DFT results

Formula & Symmetry & Functional & Calculated density [g cm⁻³] & Average nearest-neighbor distance ⟨d$_{NN}$⟩ [Å] & Mean interatomic distance between tin and its 8 nearest neighbouring atoms [Å] & Mean interatomic distance between lead and its 8 nearest neighbouring atoms [Å] \\
\hline
tetragonal Co$_{4}$Mn$_{2}$PbSn & P4/mmm, tetragonal & PBEsol & 10.57 & 2.566 & 2.554 & 2.602 \\